Simulation summary

## monoclinic Pb$_{2}$Ti$_{4}$O$_{9}$F$_{2}$ (C2/m), +1% biaxial strain parallel to (010)
GGA-PBEsol results
mean electron effective mass: 1.61 electron masses

## triclinic C$_{18}$H$_{12}$P$_{4}$ (P$\bar{1}$), under 1 GPa pressure
r2SCAN+D3(BJ) results
mean electron effective mass: 0.68 electron masses

## orthorhombic C$_{6}$H$_{6}$O$_{7}$ (P2$_{1}$2$_{1}$2$_{1}$), under 0.5 GPa pressure
HSE06+D3(BJ) results
remark: doubtful
mean electron effective mass: 4.84 electron masses

## tetragonal Na$_{2}$ZnSnSe$_{4}$ (I$\bar{4}$2m)
r²SCAN results
remark: doubtful
mean electron effective mass: 0.47 electron masses

## triclinic C$_{9}$H$_{7}$P$_{3}$ (P$\bar{1}$), -1% biaxial strain parallel to (001)
rVV10 results
mean electron effective mass: 1.55 electron masses

## orthorhombic nitrogen (Cmcm), under 3 GPa pressure
rev-vdW-DF2 results
mean electron effective mass: 1.55 electron masses

## TiGe2O6 (P-31m), on the lattice of ZrGe2O6
TASK results
remark: doubtful
mean electron effective mass: 1.92 electron masses

## monoclinic Ir$_{2}$As$_{3}$N (P2$_{1}$)
BLYP results
mean electron effective mass: 0.31 electron masses

## trigonal Mg$_{2}$CdZnS$_{4}$ (P3m1)
DFT-LDA results
mean electron effective mass: 0.19 electron masses

## monoclinic PtSn$_{3}$S$_{6}$Se$_{2}$ (C2)
GGA-PBEsol results
remark: doubtful
mean electron effective mass: 0.44 electron masses

## monoclinic Sc$_{2}$AlGaN$_{4}$ (Pm), under 20 GPa pressure
GGA-PBEsol results
mean electron effective mass: 0.59 electron masses

## trigonal BeCd$_{2}$Se$_{2}$Te (P3m1), keeping the BeZn$_{2}$Se$_{2}$Te lattice
GGA-PBEsol results
mean electron effective mass: 0.13 electron masses